monoclinic InGa3AlPAs4 (Cm) / DFT (LDA) (remark: doubtful: it includes the strain energy of another functional's geometry) / enthalpy of mixing ΔH_mix from the Imm2 end members Ga4AlPAs4 and In4AlPAs4 7.25 meV per atom